First-principles data

| crystal | functional | remark | Br-Si separation at the saddle point for the dissociating bond [Å] | imaginary frequency of the transition state (magnitude, rigid slab) [cm^-1] | net adsorbate charge at the transition state from Bader analysis [e] | zero-point energy correction to the forward activation energy [eV] |
|---|---|---|---|---|---|---|
| dissociation of adsorbed SiH2Br2 into adsorbed SiH2Br and adsorbed Br on the Si-terminated (021) surface of ZrSi2 (c < a < b setting) | rev-vdW-DF2 | the saddle is mainly another motion than the bond's breaking | 2.29 | 31 | -0.23 | -0.04 |